Task: estimate the r2SCAN with HSE06's shift result for a-HfYON (25.3 at.% Hf, 12.4 at.% Y, 48.6 at.% O and 13.7 at.% N) (remark: a learned potential made the glass).
Answer: calculated Tauc gap 3.66 eV and refractive index at 633 nm 2.207

Q: What does r2SCAN+rVV10 give for a-HfZrON (27.3 at.% Hf, 10.1 at.% Zr, 38.2 at.% O and 24.4 at.% N) (remark: a learned potential made the glass)?
A: The density is 8.742 g/cm³, the Young's modulus is 154 GPa, the mean coordination of the cations is 5.99, the mean bond length is 2.135 Å and the formation energy is -2.88 eV/atom.

Task: estimate the r2SCAN+rVV10 result for a-Ge–Si–Te (35 at.% Ge, 35 at.% Si and 30 at.% Te) (remark: a learned potential made the glass).
Answer: density 4.555 g/cm³, Young's modulus 54.1 GPa, mean coordination 3.41, mean bond length 2.494 Å and formation energy 0.114 eV/atom

Task: estimate the r2SCAN result for a-SiAlBON (27.3 at.% Si, 8 at.% Al, 6.7 at.% B, 20.3 at.% O and 37.7 at.% N) (remark: a learned potential made the glass).
Answer: static dielectric constant 7.37

Task: estimate the r2SCAN+rVV10 result for amorphous Ge38Ga29Se33 (remark: a learned potential made the glass).
Answer: density 5.047 g/cm³, Young's modulus 63.9 GPa, mean coordination 3.61, mean bond length 2.472 Å and formation energy -0.224 eV/atom

Task: estimate the r2SCAN+rVV10 result for amorphous zirconium aluminum oxide (Al/(Zr+Al) = 0.23) (remark: a learned potential made the glass).
Answer: density 5.058 g/cm³, Young's modulus 150 GPa, mean coordination of the cations 6.07, mean bond length 2.078 Å and formation energy -3.57 eV/atom

Q: What does r2SCAN+rVV10 give for a-Si$_{0.685}$C$_{0.076}$N$_{0.239}$:H (8 at.% H, 2.537 g/cc) (remark: a learned potential made the glass)?
A: The Young's modulus is 158 GPa, the mean bond length is 2.051 Å, the formation energy is -0.234 eV/atom and the pressure is -0.69 GPa.

Task: estimate the r2SCAN with HSE06's shift result for amorphous lanthanum titanium oxide (Ti/(La+Ti) = 0.5) (remark: a learned potential made the glass).
Answer: calculated Tauc gap 4.60 eV and refractive index at 633 nm 2.149

Q: What does r2SCAN+rVV10 give for amorphous tantalum bismuth oxide (Bi/(Ta+Bi) = 0.29) (remark: a learned potential made the glass)?
A: The density is 8.107 g/cm³, the Young's modulus is 78.6 GPa, the mean coordination of the cations is 5.78, the mean bond length is 2.077 Å and the formation energy is -2.67 eV/atom.

Q: What does r2SCAN with HSE06's shift give for amorphous bismuth niobium tellurium oxide (Te/(Bi+Nb+Te) = 0.24, Nb/(Bi+Nb+Te) = 0.21) (remark: a learned potential made the glass)?
A: The calculated Tauc gap is 3.51 eV and the refractive index at 633 nm is 2.342.

Task: estimate the r2SCAN+rVV10 result for amorphous boron potassium silicon aluminum oxide (K/(B+K+Si+Al) = 0.28, Si/(B+K+Si+Al) = 0.22, Al/(B+K+Si+Al) = 0.09) (remark: a learned potential made the glass).
Answer: mean bond length 2.111 Å and formation energy -2.68 eV/atom

Q: What does r2SCAN give for a-HfLaON (29.2 at.% Hf, 8.7 at.% La, 43.5 at.% O and 18.6 at.% N) (remark: a learned potential made the glass)?
A: The static dielectric constant is 23.5.

Q: What does r2SCAN+rVV10 give for amorphous La62Hf38 oxynitride with 10% N (remark: a learned potential made the glass)?
A: The density is 7.355 g/cm³, the Young's modulus is 93.3 GPa, the mean coordination of the cations is 6.37, the mean bond length is 2.347 Å and the formation energy is -3.51 eV/atom.

Q: What does r2SCAN+rVV10 give for a-AlSiON (21.2 at.% Al, 20.4 at.% Si, 29.8 at.% O and 28.6 at.% N) (remark: a learned potential made the glass)?
A: The density is 2.993 g/cm³, the Young's modulus is 172 GPa, the mean coordination of the cations is 4.18, the mean bond length is 1.784 Å and the formation energy is -2.09 eV/atom.

Task: estimate the r2SCAN result for amorphous Co–P alloy (86 at.% Co and 14 at.% P) (remark: a learned potential made the glass).
Answer: density 8.361 g/cm³, mean coordination 12.3, mean bond length 2.493 Å and formation energy -0.0357 eV/atom

Q: What does r2SCAN+rVV10 give for a-HfAlON (22.4 at.% Hf, 15.5 at.% Al, 50.3 at.% O and 11.8 at.% N) (remark: a learned potential made the glass)?
A: The density is 7.548 g/cm³, the Young's modulus is 157 GPa, the mean coordination of the cations is 5.49, the mean bond length is 2.025 Å and the formation energy is -3.11 eV/atom.

Task: estimate the r2SCAN+rVV10 result for a-Sb–Te (33 at.% Sb and 67 at.% Te) (remark: a learned potential made the glass).
Answer: Young's modulus 20.6 GPa, mean coordination 2.61 and formation energy 0.0198 eV/atom

Q: What does r2SCAN+rVV10 give for amorphous B50C50 at 2.332 g/cm³ (remark: a learned potential made the glass)?
A: The Young's modulus is 292 GPa, the mean coordination is 3.82, the mean bond length is 1.614 Å, the formation energy is 0.358 eV/atom and the pressure is -3.7 GPa.

Q: What does r2SCAN with HSE06's shift give for a-Ga–Ge–As–Se (14 at.% Ga, 20 at.% Ge, 21 at.% As and 45 at.% Se) (remark: a learned potential made the glass)?
A: The refractive index at 1550 nm is 3.126.

Task: estimate the r2SCAN result for amorphous tantalum germanium niobium lead oxide (Ge/(Ta+Ge+Nb+Pb) = 0.22, Nb/(Ta+Ge+Nb+Pb) = 0.18, Pb/(Ta+Ge+Nb+Pb) = 0.06) (remark: a learned potential made the glass).
Answer: static dielectric constant 17.4

Task: estimate the r2SCAN result for a-Ga–Te–Se (17 at.% Ga, 24 at.% Te and 59 at.% Se) (remark: a learned potential made the glass).
Answer: static dielectric constant 19.4

Task: estimate the r2SCAN with HSE06's shift result for amorphous boron silicon strontium oxide (Si/(B+Si+Sr) = 0.24, Sr/(B+Si+Sr) = 0.06) (remark: a learned potential made the glass).
Answer: calculated Tauc gap 7.44 eV and refractive index at 633 nm 1.498

Task: estimate the r2SCAN+rVV10 result for a-SiN (atomic ratio Si:N = 64:36, 2.818 g/cc) (remark: a learned potential made the glass).
Answer: Young's modulus 187 GPa, mean coordination 3.68, mean bond length 1.991 Å, formation energy -0.525 eV/atom and pressure 2.2 GPa

Task: estimate the r2SCAN result for amorphous hafnium silicon aluminum oxide (Si/(Hf+Si+Al) = 0.26, Al/(Hf+Si+Al) = 0.1) (remark: a learned potential made the glass).
Answer: static dielectric constant 13.0

Task: estimate the r2SCAN+rVV10 result for amorphous hafnium zirconium lanthanum niobium oxide (Zr/(Hf+Zr+La+Nb) = 0.29, La/(Hf+Zr+La+Nb) = 0.21, Nb/(Hf+Zr+La+Nb) = 0.19) (remark: a learned potential made the glass).
Answer: density 6.583 g/cm³, Young's modulus 110 GPa, mean coordination of the cations 6.30, mean bond length 2.178 Å and formation energy -3.55 eV/atom

Task: estimate the r2SCAN result for a-SiAlLaON (20.7 at.% Si, 12 at.% Al, 4.9 at.% La, 53.7 at.% O and 8.7 at.% N) (remark: a learned potential made the glass).
Answer: static dielectric constant 8.59

Task: estimate the HSE06 result for a-MgSiON (22.1 at.% Mg, 22.1 at.% Si, 34.6 at.% O and 21.2 at.% N) (remark: a learned potential made the glass).
Answer: calculated gap with tail states 4.09 eV

Q: What does r2SCAN with HSE06's shift give for amorphous Al54Ti35Nb11 oxide (remark: a learned potential made the glass)?
A: The calculated Tauc gap is 4.25 eV and the refractive index at 633 nm is 2.016.

Task: estimate the r2SCAN result for a-SiZrON (29.3 at.% Si, 4.8 at.% Zr, 61.3 at.% O and 4.6 at.% N) (remark: a learned potential made the glass).
Answer: static dielectric constant 5.31

Q: What does r2SCAN+rVV10 give for a-Ge–Sb–Te (21 at.% Ge, 5 at.% Sb and 74 at.% Te) (remark: a learned potential made the glass)?
A: The density is 5.504 g/cm³, the Young's modulus is 19.7 GPa, the mean coordination is 2.60, the mean bond length is 2.736 Å and the formation energy is 0.0571 eV/atom.

Task: estimate the r2SCAN+rVV10 result for amorphous hafnium yttrium aluminum zirconium oxide (Y/(Hf+Y+Al+Zr) = 0.26, Al/(Hf+Y+Al+Zr) = 0.2, Zr/(Hf+Y+Al+Zr) = 0.06) (remark: a learned potential made the glass).
Answer: density 7.108 g/cm³, Young's modulus 139 GPa, mean coordination of the cations 6.08, mean bond length 2.122 Å and formation energy -3.67 eV/atom

Q: What does r2SCAN give for amorphous As22Sb18Se41S19 (remark: a learned potential made the glass)?
A: The static dielectric constant is 17.1.